amorphous In-Ga-Zn oxide (In:Ga:Zn = 1:3:2), O atom (bonded to 3 Ga and 1 Zn; 2.70 Å from the defect) at an O vacancy with one H 3.6 Å away (charge -1; as H on metal; the missing O was bonded to 1 Ga and 3 Zn; the metals nearest to the vacant site are Zn at 1.2 Å, Ga at 1.6 Å, Zn at 2.4 Å, Ga at 3.0 Å and Ga at 3.5 Å)
functional: HSE06 on r2SCAN geometries
remark: such values missed their lab check; a learned potential made the glass; metals trap two of the electrons, and in HSE06 such forms are almost never as stable as charge +1
quadrupole coupling C_Q of ¹⁷O: 3.03 MHz

amorphous In-Zn-O with In:Zn = 2:1, O atom (bonded to 2 In and 1 Zn; 3.10 Å from the defect) at interstitial H (charge +1; as a hydroxyl; nearest metals In at 2.6 Å, In at 2.7 Å, In at 3.0 Å, In at 3.1 Å and In at 3.1 Å)
functional: LAK on r2SCAN geometries
remark: such values missed their lab check; a learned potential made the glass; includes a lasting rearrangement of the glass
quadrupole coupling C_Q of ¹⁷O: 2.50 MHz

a-InGaZnO$_{4}$ at a low density of 5.24 g/cm³, O atom (bonded to 3 In; to 4 In without the defect; 3.00 Å from the defect) at an O vacancy with one H 3.9 Å away (charge -1; as H on metal; the missing O was bonded to 2 In and 1 Ga; the metals nearest to the vacant site are In at 1.6 Å, In at 2.0 Å, In at 2.9 Å, In at 3.5 Å and Ga at 3.5 Å)
functional: r2SCAN
remark: such values missed their lab check; a learned potential made the glass; metals trap two of the electrons, and in HSE06 such forms are almost never as stable as charge +1
quadrupole coupling C_Q of ¹⁷O: 5.57 MHz
field-gradient asymmetry η: 0.23

amorphous oxide with a metal composition of In:Ga:Zn = 3:2:1, O atom (bonded to 1 In, 1 Ga and 2 Zn; 2.87 Å from the defect) at an O vacancy holding one H (charge +1; as H on metal; the missing O was bonded to 1 In, 1 Ga and 2 Zn; nearest metals Ga at 1.9 Å, Zn at 2.3 Å, In at 2.5 Å, Zn at 2.6 Å and Ga at 3.2 Å)
functional: r2SCAN
remark: such values missed their lab check; a learned potential made the glass; includes a lasting rearrangement of the glass
quadrupole coupling C_Q of ¹⁷O: -2.02 MHz
field-gradient asymmetry η: 0.85

amorphous Ga-Zn-O with Ga:Zn = 1:1, O atom (bonded to 3 Ga at 1.86 to 1.89 Å), melt-quench model no. 8, without defects
functional: HSE06 on r2SCAN geometries
remark: such values missed their lab check; a learned potential made the glass
quadrupole coupling C_Q of ¹⁷O: 5.67 MHz

amorphous In-Zn-O with In:Zn = 1:1, O atom (bonded to 3 In and 2 Zn at 2.06 to 2.29 Å), melt-quench model no. 6, without defects
functional: r2SCAN
remark: such values missed their lab check; a learned potential made the glass
quadrupole coupling C_Q of ¹⁷O: 1.24 MHz
field-gradient asymmetry η: 0.27

amorphous Ga-Zn-O with Ga:Zn = 1:2, O atom (bonded to 1 Ga and 2 Zn at 1.81 to 1.93 Å) (the lower in coupling of 2 such), melt-quench model no. 7, without defects
functional: HSE06 on r2SCAN geometries
remark: such values missed their lab check; a learned potential made the glass
quadrupole coupling C_Q of ¹⁷O: 3.82 MHz

amorphous In-Ga-O with In:Ga = 2:1, O atom (bonded to 3 In and 1 Ga; to 2 In and 1 Ga without the defect; 2.41 Å from the defect) at an O vacancy (charge +2; the missing O was bonded to 2 In and 2 Ga; nearest metals In at 1.8 Å, Ga at 2.1 Å, In at 2.2 Å, Ga at 2.6 Å and Ga at 3.4 Å)
functional: r2SCAN
remark: such values missed their lab check; a learned potential made the glass; includes a lasting rearrangement of the glass
quadrupole coupling C_Q of ¹⁷O: 4.17 MHz
field-gradient asymmetry η: 0.69

amorphous oxide with a metal composition of In:Ga:Zn = 1:2:1, O atom (bonded to 2 Ga and 1 Zn at 1.83 to 1.96 Å), melt-quench model no. 8, without defects
functional: HSE06 on r2SCAN geometries
remark: such values missed their lab check; a learned potential made the glass
quadrupole coupling C_Q of ¹⁷O: 5.19 MHz

amorphous In-Ga-Zn oxide (In:Ga:Zn = 2:3:1), O atom (bonded to 2 In and 1 Zn at 1.89 to 2.20 Å), defect-free, quenched sample 3
functional: r2SCAN
remark: such values missed their lab check; a learned potential made the glass
quadrupole coupling C_Q of ¹⁷O: 6.87 MHz
field-gradient asymmetry η: 0.67

am-Ga$_{2}$O$_{3}$, O atom (of a hydroxyl; neighbours Ga at 1.88 Å (which has 4 O), Ga at 1.96 Å (5 O); H at 0.982 Å; 0.98 Å from the defect) at interstitial H (charge +1; as a hydroxyl; nearest metals Ga at 2.5 Å, Ga at 2.5 Å, Ga at 2.7 Å, Ga at 2.9 Å and Ga at 3.1 Å)
functional: LAK on r2SCAN geometries
remark: such values missed their lab check; a learned potential made the glass
quadrupole coupling C_Q of ¹⁷O: 8.03 MHz
field-gradient asymmetry η: 0.43

amorphous oxide with a metal composition of In:Ga:Zn = 2:1:3, O atom (bonded to 1 In, 1 Ga and 2 Zn; 3.90 Å from the defect) at interstitial H (charge +1; as a hydroxyl; nearest metals In at 2.5 Å, In at 2.6 Å, Ga at 2.6 Å, Zn at 2.7 Å and In at 2.7 Å)
functional: HSE06 on r2SCAN geometries
remark: such values missed their lab check; a learned potential made the glass
quadrupole coupling C_Q of ¹⁷O: -2.38 MHz

amorphous In-Zn-O with In:Zn = 5:1, O atom (bonded to 4 In at 2.12 to 2.26 Å), melt-quench model no. 4, without defects
functional: r2SCAN
remark: such values missed their lab check; a learned potential made the glass
quadrupole coupling C_Q of ¹⁷O: 2.10 MHz
field-gradient asymmetry η: 0.68

amorphous In-Ga-O with In:Ga = 1:5, O atom (bonded to 1 In and 2 Ga; 2.29 Å from the defect) at interstitial H (charge -1; as a hydroxyl; nearest metals Ga at 2.4 Å, Ga at 2.7 Å, In at 2.7 Å, Ga at 2.8 Å and In at 3.2 Å)
functional: HSE06 on r2SCAN geometries
remark: such values missed their lab check; a learned potential made the glass; it may ionize in a larger cell; metals trap two of the electrons, and in HSE06 such forms are almost never as stable as charge +1
quadrupole coupling C_Q of ¹⁷O: 4.84 MHz

amorphous In-Zn oxide (In:Zn = 1:3), O atom (bonded to 4 Zn; 2.96 Å from the defect) at an O vacancy with one H 3.4 Å away (charge -1; as H on metal; the missing O was bonded to 4 Zn; the metals nearest to the vacant site are In at 1.8 Å, Zn at 1.9 Å, Zn at 1.9 Å, Zn at 2.7 Å and Zn at 3.1 Å)
functional: HSE06 on r2SCAN geometries
remark: such values missed their lab check; a learned potential made the glass; it may ionize in a larger cell; metals trap two of the electrons, and in HSE06 such forms are almost never as stable as charge +1
quadrupole coupling C_Q of ¹⁷O: 1.87 MHz

amorphous In-Ga-O with In:Ga = 1:2, O atom (bonded to 3 Ga; 3.90 Å from the defect) at an O vacancy with two H 3.5 and 4.1 Å away (charge 0; as two H on metals; the missing O was bonded to 1 In and 2 Ga; the metals nearest to the vacant site are Ga at 2.0 Å, In at 2.0 Å, Ga at 2.3 Å, In at 3.0 Å and In at 3.5 Å)
functional: r2SCAN
remark: such values missed their lab check; a learned potential made the glass
quadrupole coupling C_Q of ¹⁷O: 6.62 MHz
field-gradient asymmetry η: 0.51

amorphous oxide with a metal composition of In:Ga:Zn = 3:1:1, O atom (bonded to 3 In; 3.62 Å from the defect) at interstitial H (charge +1; as a hydroxyl; nearest metals In at 2.4 Å, Zn at 2.5 Å, Zn at 2.6 Å, In at 2.6 Å and In at 2.6 Å)
functional: LAK on r2SCAN geometries
remark: such values missed their lab check; a learned potential made the glass
quadrupole coupling C_Q of ¹⁷O: 3.32 MHz

amorphous In-Ga-O with In:Ga = 3:1, O atom (bonded to 2 In and 2 Ga at 1.93 to 2.24 Å), melt-quench model no. 7, without defects
functional: HSE06 on r2SCAN geometries
remark: such values missed their lab check; a learned potential made the glass
quadrupole coupling C_Q of ¹⁷O: 2.07 MHz

amorphous In-Zn-O with In:Zn = 1:2, O atom (bonded to 2 In and 2 Zn; 3.72 Å from the defect) at an O vacancy holding one H (charge +1; as H on metal; the missing O was bonded to 5 Zn; nearest metals Zn at 1.9 Å, Zn at 2.0 Å, Zn at 2.1 Å, Zn at 2.4 Å and Zn at 2.5 Å)
functional: HSE06 on r2SCAN geometries
remark: such values missed their lab check; a learned potential made the glass
quadrupole coupling C_Q of ¹⁷O: -2.30 MHz

amorphous oxide with a metal composition of In:Ga:Zn = 2:1:2, O atom (bonded to 2 In and 1 Ga; 2.74 Å from the defect) at an O vacancy holding two H (charge 0; as two H on metals; the missing O was bonded to 3 In and 1 Zn; nearest metals In at 2.0 Å, Zn at 2.1 Å, In at 2.2 Å, In at 2.3 Å and Zn at 3.6 Å)
functional: LAK on r2SCAN geometries
remark: such values missed their lab check; a learned potential made the glass
quadrupole coupling C_Q of ¹⁷O: 3.16 MHz

amorphous Ga-Zn-O with Ga:Zn = 2:1, O atom (bonded to 3 Ga; 2.93 Å from the defect) at an O vacancy (charge +2; the missing O was bonded to 3 Ga; nearest metals Ga at 1.9 Å, Ga at 1.9 Å, Ga at 2.1 Å, Ga at 3.2 Å and Zn at 3.5 Å)
functional: LAK on r2SCAN geometries
remark: such values missed their lab check; a learned potential made the glass; includes a lasting rearrangement of the glass
quadrupole coupling C_Q of ¹⁷O: 5.64 MHz

amorphous oxide with a metal composition of In:Ga:Zn = 1:4:1, O atom (bonded to 2 In, 1 Ga and 1 Zn; 2.81 Å from the defect) at interstitial H (charge +1; as a hydroxyl; nearest metals Ga at 2.4 Å, Zn at 2.5 Å, In at 2.6 Å, In at 2.8 Å and Zn at 3.4 Å)
functional: HSE06 on r2SCAN geometries
remark: such values missed their lab check; a learned potential made the glass
quadrupole coupling C_Q of ¹⁷O: 3.90 MHz

amorphous oxide with a metal composition of In:Ga:Zn = 4:1:1, O atom (bonded to 3 In; 3.07 Å from the defect) at an O vacancy holding one H (charge -1; as H on metal; the missing O was bonded to 4 In; nearest metals In at 1.9 Å, In at 1.9 Å, In at 2.2 Å, In at 2.7 Å and In at 3.9 Å)
functional: LAK on r2SCAN geometries
remark: such values missed their lab check; a learned potential made the glass; it may ionize in a larger cell; metals trap two of the electrons, and in HSE06 such forms are almost never as stable as charge +1
quadrupole coupling C_Q of ¹⁷O: 4.87 MHz

amorphous oxide with a metal composition of In:Ga:Zn = 2:1:1, O atom (bonded to 2 In, 1 Ga and 1 Zn at 1.89 to 2.23 Å), melt-quench model no. 8, without defects
functional: r2SCAN
remark: such values missed their lab check; a learned potential made the glass
quadrupole coupling C_Q of ¹⁷O: 2.37 MHz
field-gradient asymmetry η: 0.35